Computed values

Calculations on the band of the O-H stretch of OH bonded to two Zr (6 modes per cell) on hydroxylated m-ZrO2(-111) with 4.5 bridging OH/nm² (supercell cross-section 1.3 nm²) with rev-vdW-DF2 (remark: not checked against measurements) yield an out-of-plane IR intensity per cell of 39 km/mol. Calculations on the reaction TiCl4* → TiCl3* + Cl* on Si-terminated C54-TiSi2(111) precovered with 17.6 Ti per nm² (1.36 nm² cell) with harmonic transition-state theory on rev-vdW-DF2 (remark: this method missed its lab check on clean surfaces' barriers; it may split as it lands; the program warned about an electronic state; may be too fast, as any rise to the separated fragments isn't counted) yield a log10(k1/s⁻¹), forward step, T = 200 °C of 10.9, a log10(k1/s⁻¹), forward step, T = 300 °C of 11.3 and a log10(k1/s⁻¹), forward step, T = 400 °C of 11.5. With RPBE//rev-vdW-DF2, we obtain for SiHF2/Ru(0001) (remark: the same calculation in rev-vdW-DF2 missed its lab check) a ΔEf (vs. HF(g), SiH4(g), H2(g)) of -3.57 eV. Calculations on AlN (aluminum nitride) (space group P6_3mc) (WZ structure, constant hydrostatic P = 8 GPa, (0001)[1-100] shear loading, other σij relaxed, stress and strain referenced to the unsheared crystal at P) with PBEsol yield a shear stress based on instantaneous area at a shear strain γ of 1.4% of 1.59 GPa, a shear stress based on instantaneous area at a shear strain γ of 3.5% of 3.93 GPa, a shear stress based on instantaneous area at a shear strain γ of 7% of 7.60 GPa, a shear stress based on instantaneous area at a shear strain γ of 10.5% of 10.8 GPa, a shear stress based on instantaneous area at a shear strain γ of 14% of 13.5 GPa and a shear stress based on instantaneous area at a shear strain γ of 17.5% of 15.5 GPa. With HSE06 on r²SCAN geometries, we obtain for an O atom (bonded to 3 In; 3.74 Å from the defect) at an O vacancy holding one H (charge -1; as H on metal; the missing O was bonded to 1 In, 1 Ga and 2 Zn; nearest metals Zn at 1.9 Å, Ga at 1.9 Å, In at 2.3 Å, Zn at 2.4 Å and Ga at 3.5 Å) in low-density non-crystalline InGaZnO4 (mass density 5.53 g/cm³) (remark: such values missed their lab check; a learned potential made the glass; it may ionize in a larger cell; metals trap two of the electrons, and in HSE06 such forms are almost never as stable as charge +1) a C_Q (e²qQ/h) of ¹⁷O of 5.40 MHz. With harmonic transition-state theory on RPBE//rev-vdW-DF2, we obtain for the reaction Ni(acac)* → Ni* + acac* on Al/Ni-terminated NiAl(110) precovered with 6.4 O per nm² (0.94 nm² cell, acac: acetylacetonate) (remark: the saddle has no imaginary mode on a rigid slab; the search may have missed a lower arrangement of the layer) a lg(k_rev/s⁻¹) at 300 °C, site-normalised, unit coverages of 8.2. With r²SCAN+rVV10, we obtain for a 5-layer stack of MoS2 in AbA BaB CbC BaB AbA stacking (bottom-up stacking notation, uppercase anions) (remark: not checked against measurements) an avg. ESP at layer 5 atoms minus avg. ESP at layer 4 atoms (bottom-up numbering) of -8.6 mV and a sheet density of electrons donated by layer 4 to layer 5 above of 0.05 ×10¹² cm⁻². With optB88-vdW//rev-vdW-DF2, we obtain for Mo(NH2)(OH)_ads + H_ads → Mo(NH2)_ads + H2O_ads on Mo2N(001) (β phase, Mo/N-terminated) (remark: this method puts whole depositions too far uphill; the program warned about an electronic state) a reaction energy with each species adsorbed separately of 1.77 eV. Calculations on solid Ge3NH9 (SMILES [GeH3][N]([GeH3])[GeH3]) (molecular crystal, space group P-1, 2 formula units per primitive cell, hypothetical packing copied from the Si analogue) with rev-vdW-DF2 yield an average Ge-N bond distance of 1.849 Å, a shortest intermolecular Ge···Ge distance of 4.09 Å, a minimum intermolecular Ge–H distance of 3.06 Å and a shortest intermolecular H···H distance of 2.62 Å. With r²SCAN + Boltzmann transport with a constant mean free path, we obtain for YNiIn2 (space group Cmcm) (r2SCAN-relaxed structure, a < c < b) (remark: not checked against measurements) a transverse orbital magnetoresistance Δρ/ρ at Bλ = 100 T nm (averaged over three axes) of 1.5 %, a transverse orbital magnetoresistance Δρ/ρ at Bλ = 1000 T nm (averaged over three axes) of 29 %, an orbital Δρ∥/ρ0 averaged over three axes at Bℓ = 100 T·nm of 0.42 % and an orbital Δρ∥/ρ0 averaged over three axes at Bℓ = 1000 T·nm of 8.6 %. With r²SCAN ΔSCF on r²SCAN+rVV10 geometries, we obtain for an I atom (bonded to Hf, and to Hf of the surface; one of 3 alike) of intact adsorbed HfI4 on hydroxylated monoclinic HfO2(-111), with 2.3 terminal OH and 2.3 bridging OH per nm² (coverage 0.76 per nm²) (remark: its lab check passed, but had no case like this; at best metastable, as a reacted form is lower; a bond of the surface opens) an I 3d5/2 core-electron binding energy (CEBE) from the adsorbate-free substrate's vacuum level on a scale anchored to one measured line of 624.72 eV. With optB88-vdW//rev-vdW-DF2, we obtain for the reaction HCl* → Cl* + H* on Mo(110) precovered with 8.9 Cl per nm² (1.12 nm² cell) (remark: not checked against measurements; the layer rearranges into a higher form than its reference, and a lower one may exist) a reaction energy with each species adsorbed separately of -0.49 eV.